Ti(10-11) deposited on InS(101) by r2SCAN+rVV10 (remark: this method failed a lab check: work of separation) → work of separation 3.52 J/m²
GdInO3(11-20) deposited on CuGaSe2(101) by r2SCAN+rVV10 → work of separation 0.644 J/m², shortest distance across 1.85 Å, interface dipole -0.765 eV
Ta(110) deposited on SrGeO3(11-1) by r2SCAN+rVV10 (remark: this method failed a lab check: work of separation) → work of separation 2.05 J/m²
Mo5Si3(100) deposited on ZnSb2O6(100) by r2SCAN+rVV10 (remark: this method failed a lab check: work of separation) → work of separation 3.66 J/m²
Pnma PtSi(011) on Im-3m K(110) by r2SCAN+rVV10 → work of separation 1.32 J/m², shortest distance across 3.24 Å, contact potential 2.57 eV
Fe(100) deposited on Hf3Te2(001) by r2SCAN+rVV10 → work of separation 0.972 J/m², shortest distance across 2.57 Å, contact potential -0.358 eV
Cu(110) deposited on LaCuOSe(101) by r2SCAN+rVV10 (remark: this method failed a lab check: work of separation) → work of separation 1.30 J/m²
hexagonal Co(0001) deposited on YCo5(0001) by r2SCAN+rVV10 → work of separation 4.80 J/m², shortest distance across 2.41 Å, contact potential 0.585 eV
hexagonal GaN(10-10) deposited on RbNdS2(10-11) by r2SCAN+rVV10 → work of separation 0.762 J/m², shortest distance across 2.29 Å, interface dipole 1.63 eV
Bi2Te2S(0001) deposited on rhombohedral Al2O3(0001) by r2SCAN+rVV10 → work of separation 0.409 J/m², shortest distance across 3.01 Å, interface dipole -0.643 eV
P-6m2 ZrTe(10-10) on R-3c ZnCO3(10-14) by r2SCAN+rVV10 (remark: this method failed a lab check: work of separation) → work of separation 0.328 J/m²
Al(111) deposited on PbSe(111), fit 3 by r2SCAN+rVV10 (remark: this method failed a lab check: work of separation) → work of separation 0.408 J/m²
TiAl(110) deposited on SrO(100) by r2SCAN+rVV10 (remark: this method failed a lab check: work of separation) → work of separation 0.797 J/m²
Fd-3m Gd2Sn2O7(110) on F-43m NbFeSb(110) by r2SCAN+rVV10 → work of separation 1.36 J/m², shortest distance across 1.93 Å, interface dipole -0.582 eV
NbB(001) deposited on Sr3SnO(110), fit 3 by r2SCAN+rVV10 → work of separation 1.11 J/m², shortest distance across 2.75 Å, contact potential 1.54 eV
CuAl(001) deposited on Ta2Si(101), fit 2 by r2SCAN+rVV10 → work of separation 3.79 J/m², shortest distance across 2.29 Å, contact potential 0.359 eV
HoMg(110) deposited on P(010) by r2SCAN+rVV10 (remark: this method failed a lab check: work of separation) → work of separation 1.80 J/m²
Zr2InN(0001) deposited on FeAl3Si2(001) by r2SCAN+rVV10 → work of separation 3.51 J/m², shortest distance across 2.59 Å, contact potential 0.326 eV
MoC(10-10) deposited on SrZn2As2(10-11) by r2SCAN+rVV10 (remark: this method failed a lab check: work of separation) → work of separation 1.24 J/m²
VH2(111) deposited on 4H SiC(10-10) by r2SCAN+rVV10 (remark: this method failed a lab check: work of separation) → work of separation 2.65 J/m²
BaAl2Te4(100) deposited on Y2SiO5(20-1) by r2SCAN+rVV10 → work of separation 0.558 J/m², shortest distance across 2.55 Å, interface dipole 0.651 eV
V2C(110) deposited on Mo(110), fit 3 by r2SCAN+rVV10 → work of separation 5.08 J/m², shortest distance across 2.32 Å, contact potential -0.798 eV
Zr(0001) deposited on In2Si2O7(110) by r2SCAN+rVV10 (remark: this method failed a lab check: work of separation) → work of separation 3.20 J/m²
Al(111) deposited on Gd3NbO7(010) by r2SCAN+rVV10 (remark: this method failed a lab check: work of separation) → work of separation 0.934 J/m²